When Cr<sub>3</sub>In<sub>5</sub>O<sub>12</sub> [I2<sub>1</sub>3, No. 199] is calculated with a calculation of effective masses (r2SCAN on HSE06's structure, without spin-orbit coupling), the depth of the highest opposite-spin valence state below the valence band maximum is 1.35 eV.
When AlBa<sub>2</sub>SbO<sub>6</sub> [Fm-3m, No. 225] is calculated with a calculation of effective masses (r2SCAN on HSE06's structure, without spin-orbit coupling), the depth of the highest opposite-spin valence state below the valence band maximum is 0.00 eV.
We ran a calculation of effective masses (r2SCAN on HSE06's structure, without spin-orbit coupling) on NaLaSe2 [R-3m] and found that its depth of the highest opposite-spin valence state below the valence band maximum is 0.00 eV and its average effective mass of the heavier carrier (r2SCAN) is 1.42 m0.
We ran a calculation of effective masses (r2SCAN on HSE06+D3's structure, without spin-orbit coupling) on PdGeS<sub>3</sub> [Pmma, No. 51] and found that its depth of the highest opposite-spin valence state below the valence band maximum is 0.00 eV.
We ran a calculation of effective masses (r2SCAN on HSE06+D3's structure, without spin-orbit coupling) on AlAuS<sub>3</sub> [Pmma, No. 51] and found that its depth of the highest opposite-spin valence state below the valence band maximum is 0.00 eV.
We ran a calculation of effective masses (r2SCAN on HSE06's structure, without spin-orbit coupling) on TlCuZrSe3 [Cmcm] and found that its depth of the highest opposite-spin valence state below the valence band maximum is 0.00 eV and its average effective mass of the heavier carrier (r2SCAN) is 0.68 m0.
We ran a calculation of effective masses (r2SCAN on HSE06's structure, without spin-orbit coupling) on zircon-type YAsO4 [I41/amd] and found that its depth of the highest opposite-spin valence state below the valence band maximum is 0.00 eV.
We ran a calculation of effective masses (r2SCAN on HSE06's structure, without spin-orbit coupling) on silver copper sulfide [Cmcm, No. 63] and found that its depth of the highest opposite-spin valence state below the valence band maximum is 0.00 eV and its average effective mass of the heavier carrier (r2SCAN) is 0.60 m0.
We ran r2SCAN+D4 on tetragonal AgI [P4/nmm] and found that its depth of the highest opposite-spin valence state below the valence band maximum is 0.00 eV.
When Hf<sub>3</sub>Ba<sub>4</sub>PoO<sub>12</sub> [P4/mbm, No. 127] is calculated with a calculation of effective masses (r2SCAN on HSE06's structure, without spin-orbit coupling), the depth of the highest opposite-spin valence state below the valence band maximum is 0.00 eV.
We ran a calculation of effective masses (r2SCAN on HSE06's structure, without spin-orbit coupling) on Ba2Si [Pnma] and found that its depth of the highest opposite-spin valence state below the valence band maximum is 0.00 eV and its average effective mass of the heavier carrier (r2SCAN) is 0.47 m0.
We ran a calculation of effective masses (r2SCAN on HSE06's structure, without spin-orbit coupling) on LiInSeS [Pmm2] and found that its depth of the highest opposite-spin valence state below the valence band maximum is 0.00 eV.
When YCsO<sub>2</sub> [P6<sub>3</sub>/mmc, No. 194] is calculated with a calculation of effective masses (r2SCAN on HSE06's structure, without spin-orbit coupling), the depth of the highest opposite-spin valence state below the valence band maximum is 0.00 eV.
When SnSr<sub>3</sub>SeS<sub>3</sub> [Pmn2<sub>1</sub>, No. 31] is calculated with a calculation of effective masses (r2SCAN on HSE06's structure, without spin-orbit coupling), the depth of the highest opposite-spin valence state below the valence band maximum is 0.00 eV and the average effective mass of the heavier carrier (r2SCAN) is 0.22 m0.
We ran a calculation of effective masses (r2SCAN on HSE06's structure, without spin-orbit coupling) on AlSr<sub>2</sub>SbO<sub>6</sub> [Fm-3m, No. 225] and found that its depth of the highest opposite-spin valence state below the valence band maximum is 0.00 eV.
When chalcopyrite CuGaSe2 [I-42d] is calculated with a calculation of effective masses (r2SCAN on HSE06's structure, without spin-orbit coupling), the depth of the highest opposite-spin valence state below the valence band maximum is 0.00 eV and the average effective mass of the heavier carrier (r2SCAN) is 0.66 m0.
We ran a calculation of effective masses (r2SCAN on HSE06's structure, without spin-orbit coupling) on RhPS [P213] and found that its depth of the highest opposite-spin valence state below the valence band maximum is 0.00 eV.
When cadmium metagermanate [P-31c, No. 163] is calculated with a calculation of effective masses (r2SCAN on HSE06's structure, without spin-orbit coupling), the depth of the highest opposite-spin valence state below the valence band maximum is 0.00 eV.
We ran r2SCAN+D4 on ThTe<sub>2</sub>I<sub>2</sub> [C2/m, No. 12] and found that its depth of the highest opposite-spin valence state below the valence band maximum is 0.00 eV.
When the scandium aluminum selenide ScAlSe3 [Ama2, no. 40] is calculated with a calculation of effective masses (r2SCAN on HSE06+D3's structure, without spin-orbit coupling), the depth of the highest opposite-spin valence state below the valence band maximum is 0.00 eV.
We ran a calculation of effective masses (r2SCAN on HSE06+D3's structure, without spin-orbit coupling) on Sn<sub>2</sub>Na<sub>2</sub>S<sub>3</sub> [C2/m, No. 12] and found that its depth of the highest opposite-spin valence state below the valence band maximum is 0.00 eV.
We ran a calculation of effective masses (r2SCAN on HSE06's structure, without spin-orbit coupling) on AlTlCs<sub>2</sub>H<sub>6</sub> [Fm-3m, No. 225] and found that its depth of the highest opposite-spin valence state below the valence band maximum is 0.00 eV and its average effective mass of the heavier carrier (r2SCAN) is 0.55 m0.
When double perovskite MoZnBa<sub>2</sub>O<sub>6</sub> is calculated with a calculation of effective masses (r2SCAN on HSE06's structure, without spin-orbit coupling), the depth of the highest opposite-spin valence state below the valence band maximum is 0.00 eV.
We ran a calculation of effective masses (r2SCAN on HSE06's structure, without spin-orbit coupling) on chalcopyrite ZnSnAs2 [I-42d] and found that its depth of the highest opposite-spin valence state below the valence band maximum is 0.00 eV and its average effective mass of the heavier carrier (r2SCAN) is 0.38 m0.
When In<sub>2</sub>O<sub>5</sub>C [P1, No. 1] is calculated with a calculation of effective masses (r2SCAN on HSE06's structure, without spin-orbit coupling), the depth of the highest opposite-spin valence state below the valence band maximum is 0.00 eV.
We ran a calculation of effective masses (r2SCAN on HSE06's structure, without spin-orbit coupling) on WHgBa<sub>2</sub>O<sub>6</sub> [I4/m, No. 87] and found that its depth of the highest opposite-spin valence state below the valence band maximum is 0.00 eV.
When Sc<sub>2</sub>HgO<sub>4</sub> [Fd-3m, No. 227] is calculated with a calculation of effective masses (r2SCAN on HSE06's structure, without spin-orbit coupling), the depth of the highest opposite-spin valence state below the valence band maximum is 0.00 eV.
When WPbBa<sub>2</sub>O<sub>6</sub> [R-3, No. 148] is calculated with a calculation of effective masses (r2SCAN on HSE06's structure, without spin-orbit coupling), the depth of the highest opposite-spin valence state below the valence band maximum is 0.00 eV.
We ran a calculation of effective masses (r2SCAN on HSE06's structure, without spin-orbit coupling) on Cu2HgSiS4 [Pmn21] and found that its depth of the highest opposite-spin valence state below the valence band maximum is 0.00 eV and its average effective mass of the heavier carrier (r2SCAN) is 1.19 m0.
We ran a calculation of effective masses (r2SCAN on HSE06's structure, without spin-orbit coupling) on Sn<sub>6</sub>HfBa<sub>7</sub>O<sub>21</sub> [P4/mmm, No. 123] and found that its depth of the highest opposite-spin valence state below the valence band maximum is 0.00 eV.
We ran a calculation of effective masses (r2SCAN on HSE06+D3's structure, without spin-orbit coupling) on AlGaSe<sub>3</sub> [Cmc2<sub>1</sub>, No. 36] and found that its depth of the highest opposite-spin valence state below the valence band maximum is 0.00 eV.
When K2Mg3SiP4 [C222] is calculated with a calculation of effective masses (r2SCAN on HSE06's structure, without spin-orbit coupling), the depth of the highest opposite-spin valence state below the valence band maximum is 0.00 eV and the average effective mass of the heavier carrier (r2SCAN) is 0.89 m0.